At the r2SCAN+rVV10 level, Mo_Si near the a-SiO2/monolayer MoS2 interface (3.1 Å into the amorphous SiO2 from interface 2, at a site bonded to 4 O, Fermi level at the VBM of monolayer MoS2, against bcc Mo and Si) (remark: one site in one model; not checked against measurements) shows a defect formation energy in charge state +1 of 3.69 eV. According to harmonic transition-state theory on optB88-vdW//rev-vdW-DF2, the reaction CHCHCHCHCO* + O* → CCHCHCHCO* + OH* on Pt(111) (remark: the same calculation in rev-vdW-DF2 missed its lab check on barriers) has a base-10 logarithm of the per-site forward rate constant in s⁻¹ at 200 °C and unit coverages of -1.6, a base-10 logarithm of the per-site forward rate constant in s⁻¹ at 300 °C and unit coverages of 1.0, a base-10 logarithm of the per-site forward rate constant in s⁻¹ at 400 °C and unit coverages of 2.9 and a log10 of the reverse reaction rate per site in s⁻¹ at unit coverages and 300 °C of 0.8. According to r2SCAN molecular dynamics, the recoil ejection of Ir from the surface of bare Ir(111) (kick 25° from the outward normal at a random open azimuth to the Ir atom, which has 9 Ir-Ir bonds to the surface and is outermost, 0.76 nm² cell at 0 K) (remark: not checked against measurements) has an estimated final outward KE of ejected Ir following a recoil of 12.25 eV of 0.10 eV, an estimated final outward KE of ejected Ir following a recoil of 12.92 eV of 0.67 eV and an estimated final outward KE of ejected Ir following a recoil of 14.15 eV of 1.78 eV. According to HISS, interstitial H near the β-Ga2O3(-201)/a-Al2O3 interface (5.0 Å into the β-Ga2O3 from interface 2, bonded to 1 O at charge +1, bonded to 2 Ga at charge -1) (remark: one site in one model; the same calculation in HSE06 missed its lab check) has a (+1/-1) CTL referenced to the VBM of β-Ga2O3 of 4.97 eV. According to transition-state theory on RPBE with r2SCAN+rVV10's prefactor, a single Mg adatom at a close-packed step on the W(110) surface (remark: the same calculation in r2SCAN+rVV10 missed its lab check on barriers) has a Γ_hop per path on the terrace at 25 °C of 5e+08 s⁻¹, a Γ_hop per path on the terrace at 100 °C of 2.9e+09 s⁻¹, a Γ_hop per path on the terrace at 250 °C of 2.2e+10 s⁻¹ and a Γ_hop per path on the terrace at 400 °C of 6.6e+10 s⁻¹. At the r2SCAN level, an In atom (bonded to 6 O; 2.99 Å from the defect) at interstitial H (charge -1; as a hydroxyl; nearest metals Ga at 2.5 Å, In at 2.7 Å, In at 2.8 Å, In at 3.0 Å and In at 3.1 Å) in non-crystalline In-Ga oxide of metal composition In:Ga = 2:1 (remark: not checked against measurements; a learned potential made the glass; it may ionize in a larger cell; metals trap two of the electrons, and in HSE06 such forms are almost never as stable as charge +1; includes a lasting rearrangement of the glass; without the cell's charged background, about 0.2 eV higher per unit of positive charge; with the core hole its sign may differ) shows an In 1s binding energy shift in the initial-state approximation, relative to the In mean in the pristine film of -0.08 eV and an initial-state ΔBE(In 1s) vs. the same atom without the defect of 0.01 eV. At the optB88-vdW//rev-vdW-DF2 level, NO on Ru(0001) with 1.3 hfac nm⁻² preadsorbed (1.59 nm² cell, hfac: hexafluoroacetylacetonate) (remark: the same calculation in rev-vdW-DF2 missed its lab check on clean surfaces) shows a surface binding energy of the adsorbate, Eb (negative if bound) of -2.86 eV. According to ωB97M-V/SMD//B3LYP-D4, F⁻-mediated splitting of Si(GeH3)(SiH3)(OH)-GeH3 (SiGe model cluster) at its Si–Ge bond under aqueous conditions (3 added explicit waters, c(etchant) = 1 mol/L, along the associative path) (remark: this method missed its lab check) has an electronic energy ΔE of the prereaction complex referenced to the free reactants of -49.6 kJ/mol, a ΔEel (separated reactants → INT1 adduct) of -45.2 kJ/mol, an electronic energy of the post-cleavage intermediate Int2 (new ligand on the central atom) relative to the separated-reactant asymptote of -40.4 kJ/mol, an electronic energy of the third saddle point (H transfer) relative to the separated-reactant limit of -10.0 kJ/mol and an electronic energy of the product complex relative to the isolated reactants of -102.5 kJ/mol. According to HISS, Sn(Y) in C-type Y2O3 (at the Y site with 6 O neighbors (average distance 2.28 Å), spin moment 1 μB in the 0 charge state and 0 μB in the -1 charge state) (remark: one charge is never the lowest (negative U); such values missed their lab check) has a Franck–Condon relaxation energy in charge state 0 after a vertical transition from charge state -1 of 1.54 eV, a HR factor, q = 0, starting at the q = -1 geometry of 36, an effective phonon frequency ħΩ for charge state 0 in the 0/-1 configuration coordinate diagram of 39 meV, a Franck–Condon relaxation energy in charge state -1 after a vertical transition from charge state 0 of 1.50 eV, a HR factor, q = -1, starting at the q = 0 geometry of 37 and an effective phonon frequency ħΩ for charge state -1 in the 0/-1 configuration coordinate diagram of 36 meV. At the RPBE on rescaled r2SCAN geometries level, interstitial O in V2AlC (space group P63/mmc) (under 1 bar of O2, if no compound forms) (remark: not checked against measurements; beyond the dilute limit, so only a formal value) shows a log10 of the equilibrium concentration of dissolved O in atoms per host atom at 100 °C of 29.7, a log10 of the equilibrium concentration of dissolved O in atoms per host atom at 400 °C of 14.0 and a log10 of the equilibrium concentration of dissolved O in atoms per host atom at 800 °C of 6.8. According to r2SCAN+rVV10, a surface Hf atom (bonded to 5 O and N, and to F of the adsorbate; 1.3 Å below the adsorbate-free surface's top heavy atom) beside intact adsorbed SiF4 on aminated monoclinic HfO2(001) (bridging NH2: 3.8 nm⁻², bridging OH: 3.8 nm⁻²) (surface concentration Γ = 0.95 nm⁻²) (remark: the surface is metastable, as it has a lower form) has a d_min(Hf–O) of 2.07 Å, a maximum bond distance r_max(Hf–O) of 2.22 Å, a Hf-N bond distance of 2.20 Å and a bond length between surface Hf and adsorbate F of 2.24 Å. At the r2SCAN level, interstitial S in ZrSi2 (space group Cmcm) (most stable site, S takes a site of Si and pushes that atom out, S next to 3 Si and 4 Zr, host Si displaced off the lattice sites) shows an energy quantum of the softest of the three localised sulfur vibrations with the host held fixed of 24 meV, a second-lowest of the three local vibrational mode energies of S (host atoms fixed) of 25 meV and a highest S vibrational frequency ħω in the rigid-lattice approximation of 31 meV. According to RPBE//rev-vdW-DF2, the reaction Si2H6* → SiH3SiH2* + H* on Si-terminated tetragonal MoSi2(112) precovered with 16.9 F per nm² (1.24 nm² cell) (remark: not checked against measurements; the surface itself rearranges; the layer rearranges into a higher form than its reference, and a lower one may exist; the layer has a lower arrangement that the search missed; may include a further rebuilding of the surface) has a surface reaction energy ΔE, each adsorbate in its own cell of 1.22 eV. According to RPBE on rescaled r2SCAN geometries, S bound to the Ti vacancy in Ti5Si3 (space group #193) (S in V_Ti at the preferred Ti site, CN = 5 Ti, vacancy cost included, S from S2(g), removed Ti to its pure element) (remark: not checked against measurements; a site further from the vacancy may bind it more) has a solution energy without ZPE correction of -0.02 eV and a solution energy including r2SCAN zero-point energy of 0.02 eV. At the ωB97M-V//ωB97X-D3(BJ) level, the gas-phase ion-pair formation e⁻ + MoO2H(iPr-amd) → MoO2(iPr-amd)⁺ + H⁻ + e⁻ (iPr-amd: N,N'-diisopropylacetamidinato) (remark: not checked against measurements) shows a thermochemical threshold Eth(0 K) of 8.80 eV. At the one-shot HSE06 on r2SCAN+rVV10 orbitals and geometries level, a t-Hf0.5Zr0.5O2 (110) slab in vacuum (P42/nmc, 2 cation layers) (indexed on a 3.6 × 3.6 × 5.2 Å cell, Hf and Zr in alternate planes, in-plane lattice relaxed, with areas as cut, bare) (remark: not checked against measurements) shows an E_rel of the parent crystal (reference: bulk monoclinic P21/c) of 125.9 meV per cation. At the r2SCAN on r2SCAN+rVV10 geometries level, reacted H2O2 (split into 2 × OH (on Cu)) on adsorbate-free Cu(100) (surface concentration Γ = 0.99 nm⁻²) (remark: other products may be lower) shows a WF after adsorption of 3.86 eV. At the HSE06 at r2SCAN's lattice level, Si(Ga)-N(i) in α-GaN (q = +1, point group Cs) shows a d(N–N) at the defect of 1.342 Å and a d_min(Si–N) at the defect of 1.688 Å. At the r2SCAN level, an O atom (bonded to 2 In and 1 Ga; to 3 In and 1 Ga without the defect; 3.28 Å from the defect) at interstitial H (charge -1; as H on metal; nearest metals In at 1.8 Å, In at 2.1 Å, Zn at 3.0 Å, In at 3.1 Å and In at 3.4 Å) in amorphous In-Ga-Zn oxide (In:Ga:Zn = 4:1:1) (remark: not checked against measurements; a learned potential made the glass; usually not the lowest form at this charge; without the cell's charged background, about 0.2 eV higher per unit of positive charge; with the core hole its sign may differ) shows an O 1s binding energy shift in the initial-state approximation, relative to the O mean in the pristine film of 0.36 eV and an initial-state ΔBE(O 1s) vs. the same atom without the defect of -0.15 eV. According to r2SCAN+rVV10, the etch step (*Ge)(*Si)(*SiH)GeH + H2O2(g) → (*Si)(*SiH)GeH(OH) + *Ge(OH) (H2O2 breaking the Ge-Ge back bond) on dimerized Si0.5Ge0.5(100)-(2×1) with all dimer atoms singly capped by hydrogen (Ge centre, starting bond lengths Ge–H 1.54 Å, Ge–Si 2.40 Å, Ge–Si 2.46 Å, Ge–Ge 2.44 Å, 2.44 Å bond cleaved, surface area per cell 1.22 nm²) (remark: one random arrangement of the alloy) has a ZPE correction to the reactant adsorption energy of 0.03 eV and a zero-point vibrational energy (ZPVE) contribution to the reaction energy from isolated reactants to product of 0.04 eV. At the r2SCAN with a full core hole level, an O atom (neighbours Zn at 1.84 Å (which has 3 O), Zn at 1.89 Å (4 O), In at 2.02 Å (5 O); 3.56 Å from the defect) at an O vacancy (charge 0; the missing O was bonded to 1 In and 3 Zn; nearest metals Zn at 1.7 Å, In at 2.4 Å, Zn at 2.4 Å, Zn at 2.7 Å and Zn at 3.0 Å) in non-crystalline In-Zn oxide of metal composition In:Zn = 1:2 (broadening of 1 eV, energy axis shifted so the ZnO peak matches experiment) (remark: such values missed their lab check; a learned potential made the glass) shows a leading-edge position of the O K-edge XAS at σ_abs = 0.25 Mb of 531.47 eV, an O K-edge XAS centroid (528–548 eV) of 538.59 eV, an O K-edge XANES peak energy (peak 1 of 3) of 532.9 eV, an energy of the 2nd of 3 maxima in the oxygen K-edge X-ray absorption spectrum of 537.3 eV and a photon energy at the 3rd of 3 O K-edge absorption maxima of 540.0 eV. According to ωB97X-D3(BJ), the transition state of the gas-phase ligand exchange Ir(acac)(cod) + Al(CH3)3 → Ir(CH3)(cod) + Al(acac)(CH3)2 (singlet path, step 1 of 2; acac: acetylacetonate, cod: 1,5-cyclooctadiene) has an Al-O internuclear distance for the bond formed in going from reactants to products of 1.96 Å and a Mayer bond order of the new Al–O bond made by the reaction of 0.45. At the ωB97M-V/SMD//B3LYP-D4 level, the breaking of the Hf-O bond by HF(aq) in hafnium silicate modeled as the cluster HfF3-OSi(OH)3 (3 added explicit waters, c(etchant) = 1 mol/L, via initial addition of the new group to the metal) (remark: this method missed its lab check; includes the metal's uptake of water; the metal may hold too few waters; forms with a further bridge, which can be much lower, were left out) shows a TS1 electronic energy relative to infinitely separated reactants (Hf-F bond forming, H transferring) of -111.4 kJ/mol, an electronic energy of the 1st intermediate (target bond intact, non-water ligand added to the metal) minus the sum of the electronic energies of the isolated reactants of -156.1 kJ/mol, a TS2 electronic energy (H transfer, vs. free reactants) of -146.5 kJ/mol, a relative electronic energy of intermediate 2 with the bond uncleaved and a new ligand other than water at the metal center (separated reactants = 0) of -157.5 kJ/mol and a relative electronic energy of TS3 (Hf-O scission, separated reactants set to zero) of -144.0 kJ/mol. At the DLPNO-CCSD(T)/CBS//B3LYP-D4 plus ωB97M-V/SMD solvation level, water-induced Si–O bond scission in aqueous Si(OH)2F-OSi(OH)3 (a molecular model of SiO2) (no extra explicit H2O, [etchant] = 1 M, associative mechanism) (remark: this method missed its lab check) shows a reactant-complex free energy at 25 °C, referenced to the free reactants of 5.2 kJ/mol, a ΔG‡(TS1) vs. separated reactants (Si–O formation, 25 °C) of 47.3 kJ/mol, a ΔG(separated reactants → intermediate adduct) at 25 °C of 43.5 kJ/mol, a Gibbs free energy ΔG at 25 °C of the second transition state, in which the Si–O bond breaks and H is transferred, referenced to infinitely separated reactants of 135.1 kJ/mol and a relative Gibbs energy of the post-reaction complex (25 °C, separated reactants as zero) of 33.3 kJ/mol.